Simulation summary

With r²SCAN+rVV10, we obtain for TlBi(IO3)4 (Cc) a net magnetic moment μ of 0.0 μB per atom.
With r²SCAN, we obtain for orthorhombic SrCu2Si2P2 (Immm, orthorhombic) a net magnetic moment μ of 0.0 μB per atom.
With r²SCAN+rVV10, we obtain for cubic thallium antimonide TlSb (Pm-3m, cubic) a net magnetic moment μ of 0.0 μB per atom.
Calculations on cubic Lu-Cu-Ag compound LuCu4Ag (F-43m, cubic) with r²SCAN yield a net magnetic moment μ of 0.0 μB per atom.
With r²SCAN+rVV10, we obtain for CaPb3Br8 (P-43m) a net magnetic moment μ of 0.0 μB per atom.
With PBE, we obtain for CsIn2As2 (I4/mmm) a net magnetic moment μ of 0.0 μB per atom.
With r²SCAN, we obtain for orthorhombic OsO2Cl (Cmcm, orthorhombic) a net magnetic moment μ of 0.0 μB per atom.
With r²SCAN+rVV10, we obtain for trigonal Ba2GeI6 (P31m, trigonal) a net magnetic moment μ of 0.0 μB per atom.
With HSE06+D3, we obtain for orthorhombic BiOBr (Pnma, orthorhombic) a net magnetic moment μ of 0.0 μB per atom.
Calculations on hexagonal ordered CoSb0.5As0.5 (P-6m2, hexagonal) with r²SCAN yield a net magnetic moment μ of 0.0 μB per atom.
Calculations on orthorhombic YPTe (Pnma, orthorhombic) with r²SCAN yield a net magnetic moment μ of 0.0 μB per atom.
With r²SCAN+rVV10, we obtain for tetragonal Na2MgSiSe4 (I-42m, tetragonal) a net magnetic moment μ of 0.0 μB per atom.